DFT results

DD-PBE0 on HSE06 geometries gives Pt on the Ga site in zinc-blende gallium monophosphide (charge +1, spin 1, about Cs symmetry, nucleus: Pt with 4 P at 2.31 to 2.34 Å, part of the defect and with the most spin) (remark: transition-metal guests' couplings missed their lab check; the ground state is unsure; the orbital term is left out, and may be large) a b(¹⁹⁵Pt) (A$_{∥}$ = a$_{iso}$ + 2b) of -104 MHz. DD-PBE0 on HSE06 geometries predicts that Pt on the Ga site in ZB gallium monoarsenide (charge 0, spin 3/2, about Td symmetry, nucleus: Pt with 4 As at 2.44 Å, part of the defect and with the most spin) (remark: transition-metal guests' couplings missed their lab check; the ground state is unsure; the orbital term is left out, and may be large) has a b(¹⁹⁵Pt) (A$_{∥}$ = a$_{iso}$ + 2b) of 0.00 MHz. r2SCAN on HSE06 geometries gives Pt on the Al site in α-aluminum(III) oxide (R$\bar{3}$c) (charge +2, spin 1/2, about C1 symmetry, nucleus: Pt with 6 O at 1.90 to 1.98 Å, part of the defect and with the most spin) (remark: transition-metal guests' couplings missed their lab check; the orbital term is left out, and may be large; in a test radical the isotropic part was over 25% off the all-electron value) a b(¹⁹⁵Pt) (A$_{∥}$ = a$_{iso}$ + 2b) of -137 MHz.